Computed values

## ordered In₀.₈Ga₀.₂Sb (R3m)
PBEsol results
formation energy: -0.1 eV per atom